Simulation summary

* amorphous Ga-Zn-O with Ga:Zn = 1:2, Zn atom (neighbours O at 1.89, 1.90, 2.06, 2.22 and 2.39 Å; nearest metal Ga at 2.75 Å; 2.97 Å from the defect) at interstitial H (charge 0; as H on metal; nearest metals Zn at 1.7 Å, Zn at 1.9 Å, Zn at 2.9 Å, Zn at 3.0 Å and Ga at 3.1 Å): LAK on r2SCAN geometries (remark: a learned potential made the glass; the isotropic part lacks core polarization; this form is never the stable one in HSE06) isotropic ⁶⁷Zn hyperfine coupling -10.9 MHz, principal ⁶⁷Zn hyperfine value (smallest in size) -9.8 MHz, principal ⁶⁷Zn hyperfine value (middle in size) -10.5 MHz, principal ⁶⁷Zn hyperfine value (largest in size) -12.6 MHz
* amorphous InGaZnO4 (cooled at 3 K/ps), Zn atom (neighbours O at 1.86, 1.87 and 2.05 Å; nearest metal Ga at 2.89 Å; 2.34 Å from the defect) at an O vacancy (charge +1; the missing O was bonded to 1 In, 1 Ga and 2 Zn; nearest metals In at 1.7 Å, Ga at 2.0 Å, Zn at 2.3 Å, Zn at 2.6 Å and Ga at 3.5 Å): LAK on r2SCAN geometries (remark: not checked against measurements; a learned potential made the glass; the isotropic part lacks core polarization; this form is never the stable one in HSE06) isotropic ⁶⁷Zn hyperfine coupling -5.7 MHz, principal ⁶⁷Zn hyperfine value (smallest in size) -3.3 MHz, principal ⁶⁷Zn hyperfine value (middle in size) -6.3 MHz, principal ⁶⁷Zn hyperfine value (largest in size) -7.5 MHz
* amorphous Ga-Zn oxide (Ga:Zn = 1:1), Zn atom (neighbours O at 1.93, 1.94 and 1.97 Å; nearest metal Ga at 3.09 Å; 1.9 Å from the defect) at an O vacancy (charge +1; the missing O was bonded to 2 Ga and 1 Zn; nearest metals Ga at 1.9 Å, Zn at 1.9 Å, Ga at 2.5 Å, Zn at 3.0 Å and Ga at 3.4 Å): r2SCAN (remark: not checked against measurements; a learned potential made the glass; the isotropic part lacks core polarization; this form is never the stable one in HSE06) isotropic ⁶⁷Zn hyperfine coupling 104 MHz, principal ⁶⁷Zn hyperfine value (smallest in size) 95.0 MHz, principal ⁶⁷Zn hyperfine value (middle in size) 98.0 MHz, principal ⁶⁷Zn hyperfine value (largest in size) 118 MHz
* amorphous Ga-Zn-O with Ga:Zn = 1:5, Zn atom (neighbours O at 1.92, 1.96 and 1.98 Å; nearest metal Zn at 2.64 Å; 2.08 Å from the defect) at an O vacancy (charge +1; the missing O was bonded to 4 Zn; nearest metals Zn at 1.7 Å, Zn at 1.9 Å, Zn at 2.1 Å, Zn at 2.5 Å and Zn at 3.4 Å): HSE06 on r2SCAN geometries (remark: not checked against measurements; a learned potential made the glass; the isotropic part lacks core polarization; this form is never the stable one in HSE06) isotropic ⁶⁷Zn hyperfine coupling 138 MHz, principal ⁶⁷Zn hyperfine value (smallest in size) 127 MHz, principal ⁶⁷Zn hyperfine value (middle in size) 130 MHz, principal ⁶⁷Zn hyperfine value (largest in size) 156 MHz
* a-InGaZnO (In:Ga:Zn = 1:3:6), Zn atom (neighbours O at 1.85, 1.91 and 2.02 Å; H at 1.76 Å; nearest metal Zn at 2.85 Å; 1.76 Å from the defect) at interstitial H (charge 0; as H on metal; nearest metals Zn at 1.8 Å, Zn at 1.8 Å, Ga at 2.4 Å, Ga at 2.7 Å and Zn at 3.0 Å): LAK on r2SCAN geometries (remark: a learned potential made the glass; the structure isn't a minimum in HSE06; the isotropic part lacks core polarization; this form is never the stable one in HSE06) isotropic ⁶⁷Zn hyperfine coupling -46.8 MHz, principal ⁶⁷Zn hyperfine value (smallest in size) -30.0 MHz, principal ⁶⁷Zn hyperfine value (middle in size) -48.7 MHz, principal ⁶⁷Zn hyperfine value (largest in size) -61.8 MHz
* amorphous In-Ga-Zn oxide (In:Ga:Zn = 1:1:4), Zn atom (neighbours O at 1.94, 1.99 and 2.09 Å; H at 1.80 and 1.95 Å; nearest metal Zn at 2.96 Å; 1.8 Å from the defect) at an O vacancy holding two H (charge +1; as two H on metals; the missing O was bonded to 2 In and 2 Zn; nearest metals Zn at 2.0 Å, In at 2.0 Å, Zn at 2.2 Å, In at 2.9 Å and Ga at 3.0 Å): LAK on r2SCAN geometries (remark: a learned potential made the glass; the structure isn't a minimum in HSE06; the isotropic part lacks core polarization; this form is never the stable one in HSE06) isotropic ⁶⁷Zn hyperfine coupling -31.1 MHz, principal ⁶⁷Zn hyperfine value (smallest in size) -19.7 MHz, principal ⁶⁷Zn hyperfine value (middle in size) -30.1 MHz, principal ⁶⁷Zn hyperfine value (largest in size) -43.4 MHz
* a-InGaZnO (In:Ga:Zn = 1:2:1), Zn atom (neighbours O at 1.96, 1.99, 2.04 and 2.11 Å; nearest metal Ga at 2.96 Å; 4.58 Å from the defect) at an O vacancy (charge +1; the missing O was bonded to 1 In and 2 Ga; nearest metals Ga at 1.8 Å, Ga at 2.3 Å, In at 3.3 Å, In at 3.3 Å and Ga at 3.5 Å): LAK on r2SCAN geometries (remark: not checked against measurements; a learned potential made the glass; the isotropic part lacks core polarization; this form is never the stable one in HSE06) isotropic ⁶⁷Zn hyperfine coupling 8.5 MHz, principal ⁶⁷Zn hyperfine value (smallest in size) 8.2 MHz, principal ⁶⁷Zn hyperfine value (middle in size) 8.6 MHz, principal ⁶⁷Zn hyperfine value (largest in size) 8.8 MHz
* amorphous In-Zn-O with In:Zn = 1:2, Zn atom (neighbours O at 1.93, 1.99 and 2.02 Å; nearest metal In at 2.80 Å; 1.91 Å from the defect) at an O vacancy (charge +1; the missing O was bonded to 4 Zn; nearest metals Zn at 1.9 Å, Zn at 1.9 Å, Zn at 2.0 Å, Zn at 2.4 Å and Zn at 3.4 Å): r2SCAN (remark: not checked against measurements; a learned potential made the glass; it may ionize in a larger cell; the isotropic part lacks core polarization; this form is never the stable one in HSE06) isotropic ⁶⁷Zn hyperfine coupling 111 MHz, principal ⁶⁷Zn hyperfine value (smallest in size) 105 MHz, principal ⁶⁷Zn hyperfine value (middle in size) 108 MHz, principal ⁶⁷Zn hyperfine value (largest in size) 119 MHz